Calculated properties

near-interface O vacancy in a-SiO2/β-Ga2O3(-201), layer: amorphous SiO2, distance from interface 1: 5.7 Å, bonded atoms: 2 Si by HISS (remark: one site in one model; a metastable level in HSE06; the same calculation in HSE06 missed its lab check) → Fermi-level position of the +1/0 charge-state crossover above the β-Ga2O3 VBM 1.50 eV